Calculated properties

formula; space group; functional; result
Al8Ir2W; Immm, no. 71; r2SCAN; resistivity–mean free path product along the worst axis 147 ×10⁻¹⁶ Ω m²
CoNiKCl6; P312, no. 149; r²SCAN+U+rVV10; "⟨V_Bader⟩(K) 21.7 Å3; ⟨V_Bader⟩(Ni) 10.0 Å3; ⟨V_Bader⟩(Co) 8.7 Å3; ⟨V_Bader⟩(Cl) 28.2 Å3"
Sn2AlSr2; Ibam, no. 72; r2SCAN; "interband contribution to ε_2 at 3 eV 13; interband contribution to ε_2 at 5 eV 5.7"
Mn2RuTe6; P-31m; r²SCAN+rVV10; average volume per atom 25.5 Å³ per atom
Bi2SnSe; P2_1/m, no. 11; r²SCAN+rVV10; "⟨V_Bader⟩(Sn) 26.5 Å3; ⟨V_Bader⟩(Bi) 32.6 Å3; ⟨V_Bader⟩(Se) 32.6 Å3"
CuSe3O9; Cc, no. 9; r²SCAN+U; "opposite-spin valence band edge below the VBM 0.02 eV; opposite-spin conduction band edge above the CBM 0.95 eV"
SnLaOSe2; P4/nmm, no. 129; r²SCAN+rVV10; "Bader partial charge averaged over La sites 2.04 e; Bader partial charge averaged over Sn sites 1.10 e; Bader partial charge averaged over O sites -1.33 e; Bader partial charge averaged over Se sites -0.90 e"
AlPtNiLa; R3m, no. 160; r2SCAN; "interband contribution to ε_2 at 0.5 eV 70; interband contribution to ε_2 at 0.75 eV 27; interband contribution to ε_2 at 1 eV 22; interband contribution to ε_2 at 1.25 eV 24; interband contribution to ε_2 at 1.5 eV 24; interband contribution to ε_2 at 2 eV 18"
BiCs2Sb2; Fmmm, no. 69; r²SCAN shifted to the HSE06 gap with spin–orbit coupling; "refractive index along the a axis at 589 nm 3.50; n (E ∥ b, λ = 589 nm) 2.45; refractive index along the c axis at 589 nm 3.46"
K2SiS3; C2/m; r²SCAN+rVV10; ΔE_f -1.31 eV atom⁻¹
Sr2CuAgP2; P-6m2; r2SCAN; CBM effective mass 0.76 m₀
C16H8F3NS3; P-1, no. 2; r²SCAN+rVV10; "electric field gradient V_zz at N -7.96 ×10²¹ V/m²; asymmetry parameter of the electric field gradient at N 0.03; N quadrupolar coupling magnitude 3.94 MHz; max. NQR freq. (N) 2.98 MHz"
MoScB2; Pmc2_1, no. 26; r2SCAN; "lightness in the CIE L*a*b* color space 73; a* 4; color parameter b* 0.00; CIELAB chroma C* 4"
SnTa3C2; P6_3/mmc, no. 194; r2SCAN; theoretical band-gap energy 0.00 eV
NiZr6As2; P-62m, no. 189; r2SCAN; "4d-projected electron count per Zr site in the occupied bands 3.1; DOS-weighted average of E − E_F over occupied Zr 4d states -1.74 eV; 3d-projected electron count per Ni site in the occupied bands 8.7; DOS-weighted average of E − E_F over occupied Ni 3d states -2.65 eV; 4s-projected electron count per As site in the occupied bands 1.5; DOS-weighted average of E − E_F over occupied As 4s states -11.62 eV"
Co4LaBaAs4; P4/mmm, no. 123; r2SCAN; "Bader partial charge averaged over Ba sites 1.31 e; Bader partial charge averaged over La sites 1.53 e; Bader partial charge averaged over Co sites 0.07 e; Bader partial charge averaged over As sites -0.77 e"